Simulation summary

[DFT-LDA] RuAlCl6 [R-3m], +1% [0001] uniaxial strain (remark: not the ground state): largest spin moment on one atom = 0.721 μB
[r2SCAN meta-GGA] ScAuOSe [Cmme]: formation energy = -1.91 eV/atom
[PET-MAD-S 1.6 (machine-learned potential)] LiYTe2 [P4/mmm]: elastic constant C44 = 19.73 GPa, Poisson's ratio (Hill average) = 0.243, longitudinal speed of sound in a polycrystal = 4.012 km/s, transverse speed of sound in a polycrystal = 2.336 km/s, elastic Debye temperature = 251.7 K
[rev-vdW-DF2] LaRh3Al2 [P6/mmm]: volume = 17.7 Å³/atom